Pt(MeCp)(CH3)3 adsorbed on Pt(111) by rev-vdW-DF2 => shortest C–Pt bond length between adsorbate and surface 2.13 angstrom, length of the longest Pt-C bond within the adsorbed species 2.40 angstrom, longest carbon-carbon bond length in the adsorbate 1.51 angstrom
the intermediate in the aqueous cleavage of the Si-Si bond of SiH2(OH)-Si(GeH3)3 (a cluster model of SiGe) by water, 3 further explicit waters, in pure water, direct path with no adduct; at this point: with the bond broken and a new group on the center by B3LYP-D4/C-PCM => length of the Si–Si bond to the leaving group 4.795 angstrom
individual Fe atom on a free-standing 1H-WS₂ membrane with a single-atom W vacancy, at its final position after adsorption by r2SCAN+rVV10 => q_Bader(Fe) 1.04 e, Fe magnetic moment (Hirshfeld) 3.07 μ_B, net magnetic moment (spin) 2 μ_B, shortest Fe-S distance 2.43 angstrom, shortest Fe-W distance 3.19 angstrom
step in which adsorbed MoO₂F₂ and adsorbed B react to give adsorbed MoO₂F and adsorbed BF on Mo(110) by harmonic transition-state theory on optB88-vdW//rev-vdW-DF2 (remark: the same calculation in rev-vdW-DF2 missed its lab check on barriers; the barrier may be too low, as DFT didn't follow the whole path) => log10 of the reverse rate constant in s⁻¹ at 300 °C, per site at unit coverages 2.3
amorphous HfO₂ surface bearing 6.7 OH groups per nm², tricarbonyl(trimethylenemethane)ruthenium adsorbed on a full inhibitor layer of (dimethylamino)trimethylsilane (bound by SiMe3(NMe2) + H* → SiC3H9* + C2H7N; 2.5 per nm²), 1.19 nm² periodic slab model by transition-state theory on optB88-vdW//r2SCAN+rVV10 (remark: not checked against measurements; one patch of a glass that a learned potential made; with estimated vibrations) => Arrhenius parameter Ea of molecular desorption at 250 °C 0.79 eV, base-10 logarithm of the rate constant for desorption of the intact molecule in s⁻¹ at 150 °C 8.2, base-10 logarithm of the rate constant for desorption of the intact molecule in s⁻¹ at 250 °C 10.0, base-10 logarithm of the rate constant for desorption of the intact molecule in s⁻¹ at 350 °C 11.2
the gas-phase dissociation InMe(Me-amd) → In(Me-amd) + CH3, Me-amd: N,N'-dimethylacetamidinato by B2GP-PLYP-D3(BJ)//ωB97X-D3(BJ) (remark: not checked against measurements) => ΔE_diss(0 K) 0.80 eV
the aqueous reaction HOOCCOOH + Sn(OH)3(OSn(OH)3) → Sn(OH)3(OC(O)(C(O)(OH))) + Sn(OH)4, undissociated molecules at 1 mol/L in pure water, no explicit solvent by ωB97M-V/SMD//B3LYP-D4 (remark: checked against only a few measurements) => reaction free energy at 25 °C -14.2 kJ mol⁻¹, change in electronic energy on reaction -0.8 kJ mol⁻¹
Pca2₁ ZrO₂ with 6.25% La on cation sites, compensated by vacancies on 1.56% of O sites, (001)-oriented film, ε = -3% (biaxial), one Zr₃₀La₂O₆₃ special quasirandom structure, monodomain, x1 along the long cell axis, x3 along P referenced to fluorite by DFT (LDA) (remark: not checked against measurements; functionals disagree widely) => effective thin-film piezoelectric coefficient d33,f (substrate-clamped, along the surface normal) -2.52 pm/V
polar o-ZrO₂ co-doped on the cation sublattice with La (12.5%) and Ta (12.5%), σ = 0, single SQS configuration, Zr₂₄La₄Ta₄O₆₄ by DFT-r2SCAN (remark: not checked against measurements; the polar phase is strongly distorted) => unit-cell parameter a 5.420 angstrom, lattice constant b 5.134 angstrom, unit-cell dimension along the c axis 5.193 angstrom
titanium aluminide (TiAl) (#123), suspended (110)-oriented film, 0.42 nm in thickness,, indices of the four-atom cell, 3 atomic layers, both faces Al-terminated, 300 K, current along [1-10] by RPBE on rescaled r2SCAN geometries (remark: not checked against measurements) => ballistic conductance per width G/W at -0.2 eV relative to the Fermi level 5.52 G₀/nm, ballistic conductance per width G/W at -0.1 eV relative to the Fermi level 4.42 G₀/nm, ballistic conductance per width G/W at +0.1 eV relative to the Fermi level 4.19 G₀/nm, ballistic conductance per width G/W at +0.2 eV relative to the Fermi level 4.16 G₀/nm
Sn at the (10-12)[1-210] symmetric tilt grain boundary of hcp Ru, substitutional at a Ru site 1.3 Å from the GB plane, one solute per 0.69 nm² by DFT-r2SCAN (remark: this method missed its lab check) => solute segregation energy, referenced to a substitutional site in bulk Ru (negative values favour segregation) -0.26 eV
the gas-phase reaction AlMe2Cl(PH3) → AlMe2Cl + PH3 by a collision-limit estimate on ωB97M(2)//PBE0-D3(BJ) (remark: not checked against measurements) => upper-bound log10 k(p→∞) at 200 °C, with k in s⁻¹ 12.1, upper-bound log10 k(p→∞) at 300 °C, with k in s⁻¹ 13.0
the reaction H2O* + I* → HI* + OH* on Si-terminated tetragonal WSi2(112) by harmonic transition-state theory on rev-vdW-DF2 (remark: this method missed its lab check on barriers; a lower minimum lies just before the saddle) => log10(kf/s⁻¹) at 200 °C, per site at unit coverages 10.7, log10(kf/s⁻¹) at 300 °C, per site at unit coverages 10.9, log10(kf/s⁻¹) at 400 °C, per site at unit coverages 11.1
amorphous Ta₂O₅ with 4.7 OH groups per square nanometer, reaction O-H* + AlMe2Cl → O-AlMeCl* + CH4 (first ligand exchange), 1.27 nm² simulation cell by ωB97M-V//r2SCAN+rVV10 (remark: r2SCAN+rVV10 missed its lab check on barriers; one patch of a glass that a learned potential made) => relative energy of the transition state (zero = separated reactants) -1.43 eV, reverse barrier from the adsorbed products 0.84 eV
electron-induced loss of a singly charged chlorine cation from gas-phase TeCl₃ leaving neutral TeCl₂ and 2 free electrons by B2GP-PLYP-D3(BJ)//ωB97X-D3(BJ) (remark: not checked against measurements) => thermochemical threshold at 0 K 14.46 eV
Al on Ti's site in a stack of monoclinic HfO2(010) between TiN(001) electrodes with 3.7 more O per nm², in the electrode's outer plane at interface 1, at a site bonded to 5 N + 1 O, 9.4×10¹³ per cm² by DFT-r2SCAN (remark: one site in one model; only its sign was checked against measurements) => ΔΦe, positive for increasing effective work function 0.00 eV